Na6Ca4(O2)(SO4)6 in P3 | hybrid DFT (HSE06) | theoretical band gap: 5.95 eV
chalcopyrite ZnGeP2 in I-42d | hybrid DFT (HSE06) | theoretical band gap: 1.87 eV; vs measured: band gap 2.2 eV (chalcopyrite, 0 K, direct)
Li₄CdTe₃ in C222₁ | hybrid DFT (HSE06) | theoretical band gap: 2.73 eV
CsSc₁₀Hf₄Te₂₄ in C2/m | DFT-PBEsol | theoretical band gap: 0.00 eV